DFT results

When a Cl interstitial (Clᵢ) in B₄C [Cm, monoclinic] is calculated with DFT (r2SCAN) (remark: this charge state isn't settled), the distance from the Cl atom to its nearest neighbour, B (charge +1) is 1.62 Å, the distance from the Cl atom to its nearest neighbour, B (charge -2) is 1.70 Å and the distance from the Cl atom to its nearest neighbour, B (charge -3) is 1.66 Å.